## Ti$_{3}$Pt$_{2}$In$_{3}$ in P$\bar{6}$2m
r2SCAN results
density of electronic states at ε$_{F}$: 0.34 per eV per atom

## Cr$_{6}$GaSi in Pm$\bar{3}$
r2SCAN results
density of electronic states at ε$_{F}$: 0.42 per eV per atom

## Sc2WCo5B2 in P4/mbm
r2SCAN results
density of electronic states at ε$_{F}$: 0.34 per eV per atom

## ThFe$_{2}$Ge$_{2}$ in I4/mmm
r2SCAN results
density of electronic states at ε$_{F}$: 0.36 per eV per atom

## HfPd$_{5}$In$_{2}$ in I4/mmm
r2SCAN results
density of electronic states at ε$_{F}$: 0.22 per eV per atom

## Zn3Al2 in R-3m
r2SCAN results
density of electronic states at ε$_{F}$: 0.26 per eV per atom

## Ca$_{2}$Au$_{3}$Ga$_{4}$Bi in P$\bar{4}$m2
r2SCAN results
density of electronic states at ε$_{F}$: 0.31 per eV per atom

## NiPt$_{3}$Ga in Cmcm
r2SCAN results
density of electronic states at ε$_{F}$: 0.57 per eV per atom